Calculated properties

| compound | system | functional | remark | result |
|---|---|---|---|---|
| c-In₂O₃ | ruthenium at the indium position (Ru_In), lowest-energy configuration for each charge state | hybrid DFT (HSE06) | not checked against measurements | transition level above valence band (+2/+1) 1.32 eV; pressure coefficient of the transition level's height above the valence band (+2/+1) -10 meV/GPa; pressure coefficient of the transition level's depth below the conduction band (+2/+1) 47 meV/GPa |
| solid Li8(OtBu)8 | molecular crystal, space group I-4, 1 formula unit per primitive cell | PBE0-D4//rev-vdW-DF2 | the same calculation in rev-vdW-DF2 missed its lab check on differences between like compounds; melting and decomposition are ignored; this method overstates metal-organics' vapor pressures, on average over tenfold; the crystal's structure is less sure, from a coarse mesh | log10 of the vapor pressure in Pa (25 °C) -3.9; log10 of the vapor pressure in Pa (200 °C) 4.7; log10 of the vapor pressure in Pa (250 °C) 6.1; log10 of the vapor pressure in Pa (300 °C) 7.2; sublimation temperature at a vapor pressure of 1 Torr 402 K |
| reaction TiClBr(g) + e⁻ → TiCl(g) + Br⁻(g) | - | B2GP-PLYP-D3(BJ)//ωB97X-D3(BJ) | not checked against measurements | thermochemical threshold energy at 0 K 1.20 eV |
| Br atom loss from gas-phase SbH₂Br⁻ to give SbH₂⁻ | - | ωB97M-V//ωB97X-D3(BJ) | not checked against measurements | dissociation energy at 0 K 2.42 eV |
| zinc-doped TiO₂ anatase (1 Zn in place of titanium and 1 vacant oxygen site in 16 formula units) | lowest-energy ordering sampled, stress-free Pm structure | HSE06 on r2SCAN+rVV10 geometries | not checked against measurements | theoretical band gap 3.7 eV |
| wurtzite AlN with 16.7% Lu on the cation sublattice | no applied stress, one quasirandom Al₄₀Lu₈N₄₈ supercell, lowest-energy route found for polarity inversion of 48 f.u., path unconstrained | DFT (PBEsol) | not checked against measurements | switching barrier 73.8 meV per formula unit |
| an isolated pair of neutral Be and Tl atoms | lowest electronic state found, classical scattering by the repulsive part of the potential, Be striking Tl at rest, by laboratory energy | scalar-relativistic r2SCAN | not checked against measurements | nuclear stopping cross section (at 104 eV) 22.6 eV Å²; nuclear stopping cross section (at 313 eV) 38.0 eV Å²; nuclear stopping cross section (at 1044 eV) 57.8 eV Å²; nuclear stopping cross section (at 3132 eV) 75.9 eV Å² |
| OH-terminated amorphous Al₂O₃ (7.2 OH nm⁻²) | reaction O-H* + BuCCH → O-(BuCCH·H)* (BuCCH = 1-hexyne), surface cell area 1.11 nm², p = 10 Pa | transition-state theory on optB88-vdW//r2SCAN+rVV10 | r2SCAN+rVV10 missed its lab check on sticking probabilities; includes a surface proton's move; one patch of a glass that a learned potential made; other bonds change too; the product can fall back, so it assumes a further step that takes 1 s; the slab has a lower form | log10 of the net rate per site in s⁻¹, ignoring competing reactions (150 °C) -7.6; log10 of the net rate per site in s⁻¹, ignoring competing reactions (250 °C) -8.3; log10 of the net rate per site in s⁻¹, ignoring competing reactions (350 °C) -9.4; log10 of the net rate per site in s⁻¹, ignoring competing reactions (450 °C) -10.2 |